First-principles data

A neutral vanadium-on-niobium antisite defect in TiNbV4 (space group F-43m) (24-atom supercell) was studied in HSE06, where its density of states within about 0.4 eV of the Fermi energy equals 1.378 states/eV per atom.
ZrNb2VN4 (space group Pmm2) was studied in SCAN+rVV10, where its density of states within about 0.4 eV of the Fermi energy equals 0.387 states/eV per atom.